Calculated properties

Formula; Symmetry; System; Functional; Result
RuW2Ta2; I4/mmm; -; vdW-DF3-opt2; density of states within about 0.4 eV of the Fermi energy 0.740 states/eV per atom
Mg2La3Au3Sn; Amm2; Zn substituting for Mg, 1 in 8; HSE06; density of states within about 0.4 eV of the Fermi energy 0.514 states/eV per atom
In8RhSc2; P4/mmm; -; HSEsol; density of states within about 0.4 eV of the Fermi energy 0.323 states/eV per atom
Ni3PdPt2Fe2; P4mm; -; PBEsol; "density of states within about 0.4 eV of the Fermi energy 0.971 states/eV per atom; spin polarization P close to the Fermi level -56.47 %; maximum spin magnetic moment on a single atom 3.130 μB"